Crystal; Case; Theory; Remark; Result
Si(100)-(2×1), with one H on each dimer atom, after replacing 0.8 H per nm² by F; reaction H(surface) + HF(g) → F(surface) + H2(g), 1.18 nm² cell; HSE06//r²SCAN+rVV10; r2SCAN+rVV10 missed its lab check on metals; mean energy of reaction for building up this coverage from zero -0.83 eV
hydroxylated m-HfO2(001) (7.6 bridging OH nm⁻²) after exchange of 1.9 OH nm⁻² for Br; reaction OH(surface) + HBr(g) → Br(surface) + H2O(g), 1.05 nm² surface cell; HSE06//r²SCAN+rVV10; not checked against measurements; "mean energy of reaction for building up this coverage from zero -0.03 eV; avg. reaction energy, initial coverage 0.9 nm⁻², final coverage as stated 0.00 eV"
initially bare Cu(100), after adsorbing 11.8 O per nm²; reaction 1/2 O2(g) → O(surface), 1.01 nm² cell; rev-vdW-DF2//r²SCAN+rVV10; "r2SCAN+rVV10 missed its lab check; a rebuilt layer, which a real surface needn't reach"; "mean energy of reaction for building up this coverage from zero -1.54 eV; avg. reaction energy, initial coverage 7.9 nm⁻², final coverage as stated -1.01 eV"
originally adsorbate-free β-Si3N4(10-10) with 4.5 × 10¹⁴ N atoms/cm² each replaced by 3 Cl; reaction N(surface) + 3/2 Cl2(g) → 3 Cl(surface) + 1/2 N2(g), 1.32 nm² surface cell; RPBE//r²SCAN+rVV10; "not checked against measurements; a rebuilt layer, which a real surface needn't reach"; mean energy of reaction for building up this coverage from zero -5.54 eV
initially bare Si0.5Ge0.5(100), with buckled dimers (p(2×2)), after adsorbing 8.2 F per nm²; reaction F(g) → F(surface), 1.23 nm² surface cell; RPBE//r²SCAN+rVV10; "r2SCAN+rVV10 missed its lab check on metals; a rebuilt layer, which a real surface needn't reach; one random arrangement of the alloy"; mean energy of reaction for building up this coverage from zero -5.02 eV
α-cristobalite SiO2(101) with 4.9 F per nm², after adsorbing 2.5 HF per nm²; reaction HF(g) → HF(surface, split or whole), 1.63 nm² cell; RPBE//r²SCAN+rVV10; "not checked against measurements; a rebuilt layer, which a real surface needn't reach"; "mean energy of reaction for building up this coverage from zero -0.11 eV; avg. reaction energy, initial coverage 1.2 nm⁻², final coverage as stated -0.06 eV"
F-covered Al(100) at a coverage of 25.1 F atoms/nm², starting from the clean surface; reaction HF(g) → F(surface) + 1/2 H2(g), 1.27 nm² surface cell; rev-vdW-DF2//r²SCAN+rVV10; "r2SCAN+rVV10 missed its lab check; a rebuilt layer, which a real surface needn't reach"; mean energy of reaction for building up this coverage from zero -2.02 eV
rearranged form of fluorinated β-Ga2O3(010), with terminal F and bridging F, after adsorbing 5.8 HF per nm²; reaction HF(g) → HF(surface, split or whole), 1.37 nm² cell; r²SCAN+rVV10; "not checked against measurements; a rebuilt layer, which a real surface needn't reach"; "mean energy of reaction for building up this coverage from zero -1.13 eV; avg. reaction energy, initial coverage 4.4 nm⁻², final coverage as stated -1.03 eV"